Computed values

gaseous CF3CH2CHF2, name: 1,1,1,3,3-pentafluoropropane; binary-encounter-Bethe (BEB) theory on G0W0 levels//ωB97X-D3(BJ) (remark: not checked against measurements); total electron-impact ionization cross section at 15 eV 0.0813 Å²; total electron-impact ionization cross section at 20 eV 1.37 Å²; total electron-impact ionization cross section at 30 eV 4.86 Å²; total electron-impact ionization cross section at 50 eV 8.87 Å²; total electron-impact ionization cross section at 70 eV 10.6 Å²; total electron-impact ionization cross section at 100 eV 11.4 Å²
gaseous AgF2, name: silver difluoride; binary-encounter-Bethe (BEB) theory on G0W0 levels//ωB97X-D3(BJ) (remark: not checked against measurements); total electron-impact ionization cross section at 15 eV 0.330 Å²; total electron-impact ionization cross section at 20 eV 1.68 Å²; total electron-impact ionization cross section at 30 eV 3.94 Å²; total electron-impact ionization cross section at 50 eV 6.22 Å²; total electron-impact ionization cross section at 70 eV 7.10 Å²; total electron-impact ionization cross section at 100 eV 7.50 Å²